formula; symmetry; case; theory; ¹⁴N quadrupole coupling constant e²qQ/h [MHz]; site spin magnetisation (Voronoi-cell integration) [electrons]
wurtzite AlN; P63mc; Pt on Al's site, charge +2, spin 1/2, about Cs symmetry, nucleus: N with 3 Al at 1.94 to 1.95 Å and 1 Pt at 1.97 Å, 1.97 Å from the atom with the most spin; r2SCAN on HSE06 geometries; 5.38; 0.083